Computed values

compound	system	theory	remark	result
V-for-W substitution in 4% biaxially tensile-strained freestanding monolayer 2H-WS2	-	dielectric-dependent range-separated hybrid r2SCAN	-	stable charge state, max. 0.00 e; lowest stable charge state -1 e
γ-indium monoselenide	hydrogen substituting for selenium, Wyckoff 3a site, 3-fold coordinated by In, mean neighbour distance 2.65 Å	HSE06 hybrid DFT	a further charge may be stable; this method missed its lab check	most positive stable charge 1 e; minimum stable charge state -1 e